Computed values

With HSE06 (partly with r2SCAN force constants) + T-matrix and Boltzmann transport, we obtain for Ni on Si's site in 4H-SiC (space group P63mc) (4H polytype, hexagonal (h) Si site, charge -2, 2 unpaired electrons, no free-carrier scattering, 1e20 defects/cm³, averaged over directions) (remark: the same calculation in r2SCAN missed its lab check on dopants that give free carriers; the defect's scattering is probably a little low; leaves out scattering by the defect's spin or reorientation; from a small supercell, whose images affect the defect strongly) a lattice thermal conductivity κL at 200 K of 298 W m-1 K-1, a lattice thermal conductivity κL at 400 K of 134 W m-1 K-1 and a lattice thermal conductivity κL at 600 K of 92.2 W m-1 K-1. Calculations on interstitial Mg in α-Ga2O3 (space group R-3c) (charge +2, no free-carrier scattering, 1e20 defects/cm³, averaged over directions) with PBEsol (partly with r2SCAN force constants) + T-matrix and Boltzmann transport (remark: the same calculation in r2SCAN missed its lab check on dopants that give free carriers; the defect's scattering is probably a little low) yield a lattice thermal conductivity κL at 200 K of 19.0 W m-1 K-1, a lattice thermal conductivity κL at 400 K of 9.37 W m-1 K-1 and a lattice thermal conductivity κL at 600 K of 6.42 W m-1 K-1. With r2SCAN + T-matrix and Boltzmann transport, we obtain for tungsten in an interstitial position (W_i) in cubic boron arsenide (space group F-43m) (neutral, defect concentration 1 × 10²⁰ cm⁻³) (remark: this method missed its lab check; rough, as a distortion around the defect is nearly unstable) a lattice thermal conductivity κL at 200 K of 93.8 W m-1 K-1, a lattice thermal conductivity κL at 400 K of 61.6 W m-1 K-1 and a lattice thermal conductivity κL at 600 K of 50.1 W m-1 K-1. Calculations on interstitial C in bixbyite In2O3 (space group Ia-3) (charge +4, no free-carrier scattering, 1e20 defects/cm³) with r2SCAN + T-matrix and Boltzmann transport (remark: this method missed its lab check on dopants that give free carriers; the defect's scattering is probably a little low) yield a lattice thermal conductivity κL at 200 K of 12.4 W m-1 K-1, a lattice thermal conductivity κL at 400 K of 6.92 W m-1 K-1 and a lattice thermal conductivity κL at 600 K of 5.06 W m-1 K-1. Calculations on interstitial As in wurtzite BeO (space group P63mc) (charge +3, no free-carrier scattering, 1e20 defects/cm³, averaged over directions) with r2SCAN + T-matrix and Boltzmann transport (remark: this method missed its lab check on dopants that give free carriers; the defect's scattering is probably a little low) yield a lattice thermal conductivity κL at 200 K of 115 W m-1 K-1, a lattice thermal conductivity κL at 400 K of 80.0 W m-1 K-1 and a lattice thermal conductivity κL at 600 K of 64.4 W m-1 K-1. Calculations on C on N's site in wurtzite InN (space group P63mc) (neutral, 1 unpaired electron, 1e20 defects/cm³, averaged over directions) with HSE06 (partly with r2SCAN force constants) + T-matrix and Boltzmann transport (remark: the same calculation in r2SCAN missed its lab check; leaves out scattering by the defect's spin or reorientation; rough, as its electronic state depends on the k-points) yield a lattice thermal conductivity κL at 200 K of 62.4 W m-1 K-1, a lattice thermal conductivity κL at 400 K of 40.2 W m-1 K-1 and a lattice thermal conductivity κL at 600 K of 29.4 W m-1 K-1. With PBEsol (partly with r2SCAN force constants) + T-matrix and Boltzmann transport, we obtain for a molybdenum atom occupying an aluminum lattice site (Mo_Al) in zinc-blende aluminum antimonide (charge state +1, 2 unpaired electrons, free-carrier scattering neglected, defect concentration 1 × 10²⁰ cm⁻³) (remark: the same calculation in r2SCAN missed its lab check on dopants that give free carriers; the defect's scattering is probably a little low; leaves out scattering by the defect's spin or reorientation) a lattice thermal conductivity κL at 200 K of 30.0 W m-1 K-1, a lattice thermal conductivity κL at 400 K of 16.9 W m-1 K-1 and a lattice thermal conductivity κL at 600 K of 11.7 W m-1 K-1. Calculations on a manganese atom occupying a gallium lattice site (Mn_Ga) in wurtzite gallium nitride (space group P63mc) (q = +2, S = 2/2, n_def = 1×10²⁰ cm⁻³, without phonon–carrier scattering, orientational average) with HSE06 (partly with r2SCAN force constants) + T-matrix and Boltzmann transport (remark: the same calculation in r2SCAN missed its lab check on dopants that give free carriers; the defect's scattering is probably a little low; leaves out scattering by the defect's spin or reorientation; the change in the bonds probably reaches beyond the atoms calculated; from a small supercell, whose images affect the defect strongly) yield a lattice thermal conductivity κL at 200 K of 259 W m-1 K-1, a lattice thermal conductivity κL at 400 K of 116 W m-1 K-1 and a lattice thermal conductivity κL at 600 K of 77.0 W m-1 K-1. Calculations on a carbon atom occupying a zinc lattice site (C_Zn) in ZnTe (zinc telluride) (space group F-43m) (neutral, defect concentration 1 × 10²⁰ cm⁻³) with HSE06 (partly with r2SCAN force constants) + T-matrix and Boltzmann transport (remark: the same calculation in r2SCAN missed its lab check; from a small supercell, whose images affect the defect strongly) yield a lattice thermal conductivity κL at 200 K of 12.6 W m-1 K-1, a lattice thermal conductivity κL at 400 K of 7.52 W m-1 K-1 and a lattice thermal conductivity κL at 600 K of 5.24 W m-1 K-1. Calculations on a germanium atom occupying a zinc lattice site (Ge_Zn) in sphalerite zinc selenide (neutral, defect concentration 1 × 10²⁰ cm⁻³) with r2SCAN + T-matrix and Boltzmann transport (remark: this method missed its lab check) yield a lattice thermal conductivity κL at 200 K of 14.0 W m-1 K-1, a lattice thermal conductivity κL at 400 K of 7.89 W m-1 K-1 and a lattice thermal conductivity κL at 600 K of 5.39 W m-1 K-1. With HSE06 (partly with r2SCAN force constants) + T-matrix and Boltzmann transport, we obtain for interstitial Fe in β-Si3N4 (space group P63/m) (neutral, 2 unpaired electrons, 1e20 defects/cm³, averaged over directions) (remark: the same calculation in r2SCAN missed its lab check; leaves out scattering by the defect's spin or reorientation; may not be converged in the phonon mesh; this method makes the pure crystal's conductivity far too high) a lattice thermal conductivity κL at 200 K of 174 W m-1 K-1, a lattice thermal conductivity κL at 400 K of 91.4 W m-1 K-1 and a lattice thermal conductivity κL at 600 K of 61.1 W m-1 K-1. Calculations on an iridium atom occupying a silicon lattice site (Ir_Si) in zinc-blende GeSi (space group F-43m) (modeled as ordered, q = +1 defects at 1E20/cm³, no phonon scattering by electrons or holes) with r2SCAN + T-matrix and Boltzmann transport (remark: this method missed its lab check on dopants that give free carriers; the real, disordered material conducts heat much less well) yield a lattice thermal conductivity κL at 200 K of 51.4 W m-1 K-1, a lattice thermal conductivity κL at 400 K of 32.3 W m-1 K-1 and a lattice thermal conductivity κL at 600 K of 24.9 W m-1 K-1.